Simulation summary

With r2SCAN meta-GGA, we obtain for calcium pyrotantalate (Ca2Ta2O7) in C2/m a mh* (38° from c) of 1.4 mₑ, a hole effective mass at 38° from the a* axis of 2.7 mₑ and a m*h,b of 5.9 mₑ. With r2SCAN meta-GGA, we obtain for FeTeSe in Pmn2_1 a mean atoms-in-molecules (AIM) charge on Fe of 0.82 e, a mean atoms-in-molecules (AIM) charge on Te of -0.18 e and a mean atoms-in-molecules (AIM) charge on Se of -0.64 e. With r²SCAN+U, we obtain for Rb2FeF5 in Pnma a largest sphere-integrated spin magnetisation of 4.03 μB and a relative energy of the lowest-lying non-altermagnetic spin structure (lowest altermagnet taken as zero) of -33 meV per magnetic atom. Experimentally, it has an ordered moment of 3.4 μB (for Fe, extrapolated to low temperature, non-collinear, neutron diffraction). Calculations on CsNaAsH in P3m1 with r²SCAN+rVV10 yield a theoretical minimum vertical gap between the valence and conduction bands of 1.45 eV. With r2SCAN meta-GGA, we obtain for Y2Pd3ZnSi4 in P-4m2 an ε2 at 0.5 eV excluding the intraband (Drude) term of 58, an ε2 at 0.75 eV excluding the intraband (Drude) term of 31, an ε2 at 1 eV excluding the intraband (Drude) term of 21, an ε2 at 1.25 eV excluding the intraband (Drude) term of 17, an ε2 at 1.5 eV excluding the intraband (Drude) term of 14 and an ε2 at 2 eV excluding the intraband (Drude) term of 12. Calculations on La2MgAu4Sn3 in P-4m2 with r2SCAN meta-GGA yield a n(Sn 5s) per atom summed over filled states of 1.5, an occupied Sn 5s band center relative to the Fermi level of -7.82 eV, a n(Sn 5p) per atom summed over filled states of 3.1 and an occupied Sn 5p band center relative to the Fermi level of -3.09 eV. With r²SCAN+rVV10, we obtain for RbLiReCl6 in P-31c a largest sphere-integrated spin magnetisation of 1.83 μB. With r2SCAN meta-GGA, we obtain for AlPu3S6 in Cmc2_1 an avg. Bader vol. (Al) of 5.3 Å^3, an avg. Bader vol. (Pu) of 20.7 Å^3 and an avg. Bader vol. (S) of 29.1 Å^3.